At the HSE12s level, PdAg2GaF6 in P-1 shows a density of states within about 0.2 eV of the Fermi level of 0.399 states/eV per atom. According to r²SCAN+D3(BJ), oxygen on the nitrogen site (site 3 of 4) in InScY₆N₈ in P2/m, monoclinic (site fraction 1/16) has a substitution energy of -2.96 eV. According to PET-OMat-S (machine-learned potential), Ni3Pt3Al2 in Fmmm (remark: doubtful: the cell and its end members may not have kept one structure) has an energy of mixing from Ni3Al and Pt3Al in the Pm-3m structure of -47.97 meV/atom. According to HSE06, hafnium on the copper site in CuBa₂O₃ in Immm, orthorhombic (site fraction 1/5) has a density of states within about 0.4 eV of the Fermi level of 0.001 states/eV per atom. According to r2SCAN, Be substituting for Ni (site 1 of 2) in SrNi4O8 in R-3m (1 in 8) has a density of states within about 0.4 eV of the Fermi level of 0.415 states/eV per atom, a spin polarisation near the Fermi level of 42.91 %, a net spin moment of the cell of 1.965 μB and a largest spin moment on one atom of 1.232 μB. According to GFN1-xTB (tight binding), a neutral native yttrium interstitial in Chevrel-phase Mo₆YS₈ (30 atoms/cell) (remark: doubtful: the average over energy may be far from the value at the Fermi level itself, and can even change the other way) has a density of states within about 0.4 eV of the Fermi level of 0.340 states/eV per atom. At the PBEsol level, NaCl-type PrO shows a density of states within about 0.4 eV of the Fermi level of 2.989 states/eV per atom, a spin polarisation near the Fermi level of 81.46 % and a largest spin moment on one atom of 1.895 μB. According to HSE06, AlGa₄PSb₄ in Imm2, orthorhombic has a computed band gap of 0.87 eV. At the MACE-MPA-0 (machine-learned potential) level, bismuth on the antimony site in Cu₃SbTe₄ in Pmn2₁, orthorhombic (site fraction 1/4) shows a substitution energy of 0.00 eV. According to PBEsol, the (001) surface of VB₃ in C2/m, monoclinic (5.5 Å thick film) has a density of states within about 0.2 eV of the Fermi level of 0.177 states/eV per atom. According to HSE06, the (001) surface of CaSr₈ in I4/mmm, tetragonal (8.8 Å thick film) has a work function of 2.56 eV. According to HSE06, lanthanum on the yttrium site (next to 7 Pd) in CuPd₃Y₄ in Pmm2, orthorhombic (site fraction 1/16) has a substitution energy of 0.24 eV. According to HSE12s, the (010) surface of AlScO₃ in P2₁/m, monoclinic (8.1 Å thick film) has a computed band gap of 5.04 eV. At the r²SCAN+D3(BJ) level, HfSSe in Cm, monoclinic shows an energy of formation of -1.73 eV per atom. At the PBEsol level, VTa₃Hf₂C₆ in C2/m, monoclinic shows a density of states within about 0.4 eV of the Fermi level of 0.324 states/eV per atom, a shear modulus (Hill average) of 215.3 GPa, a Young's modulus (Hill average) of 521.0 GPa, a Poisson's ratio (Hill average) of 0.210, a longitudinal speed of sound in a polycrystal of 6.757 km/s and a transverse speed of sound in a polycrystal of 4.094 km/s. At the HSE06 level, the (110) surface of CuHfSc in I4mm, tetragonal (11.1 Å thick film) shows a computed band gap of 0.00 eV. At the r²SCAN+SOC level, the (110) surface of Cd₄S₃Se in Pmn2₁, orthorhombic (10.9 Å thick film) (remark: doubtful: it includes the strain energy of another functional's geometry) shows a surface energy of 0.40 J/m². According to HSE12s, Ga₆HgAg₃Ba₂ in P6̄m2, hexagonal has a volume of 22.5 Å³ per atom. At the r2SCAN level, lithium on the magnesium site (next to 1 Au, 8 Mg and 3 Pt) in Au₂Pt₂Mg₇ in Imm2, orthorhombic (dopant: Li, 7.14%) shows a density of states within about 0.4 eV of the Fermi level of 0.318 states/eV per atom. At the rMS-RPBEl level, NiPdFe₂ in I4/mmm, tetragonal shows a computed band gap of 0.00 eV. At the PBEsol level, PdCo₆Rh in Amm2, orthorhombic shows a lattice constant a of 4.055 Å, a lattice constant b of 5.098 Å, a lattice constant c of 8.843 Å, a density of 10.23 g/cm³, a mean distance to the nearest neighbour of 2.459 Å and a mean distance from Rh to its 12 nearest neighbours of 2.548 Å. According to revPBE0, a neutral native oxygen interstitial in Na₃POS₃ in Cmc2₁, orthorhombic (32 atoms/cell) has a computed widest gap near the Fermi level of 5.007 eV and a computed gap between filled and empty levels of 5.007 eV. At the r2SCAN level, FeCoPt6Ni6 in Cm shows a net moment of 0.81 μB per atom. At the PET-OMat-S (machine-learned potential) level, a neutral Ge-on-Fe antisite (site 1 of 3) in Fe12CoGe3 in Pm-3m (32-atom cell, from the pure elements) shows a defect formation energy of -0.33 eV.